{"compound": "wurtzite CdS", "observed": "formation enthalpy -34.6 kcal/mol (291 K)", "method": "DFT (LDA)", "E_f [eV atom⁻¹]": -0.69}